Calculated properties

[HSE06 hybrid DFT] AuI2Rb3 [I4/mmm], neutral missing rubidium atom (next to 1 Au and 5 I), simulation box of 30 atoms: calculated largest E_g near the Fermi energy = 3.340 eV, cell spin magnetic moment = 1 Bohr magnetons, largest on-site spin moment = 0.374 Bohr magnetons
[r2SCAN meta-GGA] GaInO4Zn [R3m], cadmium-on-indium substitution, 1 out of 4: calculated largest E_g near the Fermi energy = 1.772 eV, calculated ε(lowest unoccupied) − ε(highest occupied) = 0.000 eV [observed: undoped GaInO4Zn (R-3m): band gap = 3.5 eV (single crystal)]
[HSE06 hybrid DFT] Ge2O8TiZr [P2]: calculated largest E_g near the Fermi energy = 4.388 eV, calculated ε(lowest unoccupied) − ε(highest occupied) = 4.388 eV
[HSE06 hybrid DFT] CaH4KRb [I4mm], neutral missing hydrogen atom (site 3 of 3), simulation box of 35 atoms: calculated largest E_g near the Fermi energy = 2.672 eV, calculated ε(lowest unoccupied) − ε(highest occupied) = 1.550 eV, cell spin magnetic moment = 1 Bohr magnetons, largest on-site spin moment = 0.047 Bohr magnetons